Simulation summary

1. monoclinic CLu2O5 (space group C2/c, #15): DFT (r2SCAN) energy of formation -3.04 eV/atom
2. orthorhombic FLiOSr (space group Pnma, #62): DFT (r2SCAN) energy of formation -3.02 eV/atom
3. monoclinic K2NiO4Zn (space group P2/c, #13): DFT (r2SCAN) energy of formation -1.31 eV/atom
4. tetragonal N2SiYb (space group I-42d, #122): DFT (r2SCAN) energy of formation -1.39 eV/atom
5. trigonal IrNi3Pt2 (space group P3m1, #156): DFT (r2SCAN) energy of formation -0.01 eV/atom
6. Tb2SiO5 (space group P21/c): hybrid DFT (HSE06) energy of formation -3.49 eV/atom
7. cubic HgNbZn6 (space group Fm-3m, #225): r2SCAN+rVV10 energy of formation 0.02 eV/atom
8. monoclinic Al4CaLaRh2 (space group P21/m, #11): DFT-PBEsol energy of formation -0.72 eV/atom
9. hexagonal C3Hf4Pt (space group P63/mmc, #194): DFT (r2SCAN) energy of formation -1.05 eV/atom
10. Sr6HfZr2Ge2SiO18 (space group P-3): DFT (r2SCAN) energy of formation -3.16 eV/atom
11. trigonal Ga2Ge2Li2SSe2Si10 (space group P-3m1, #164): r2SCAN+rVV10 energy of formation -0.35 eV/atom
12. monoclinic Pd9TaTi6 (space group P2/m, #10), NM calculation: DFT (r2SCAN) energy of formation -0.56 eV/atom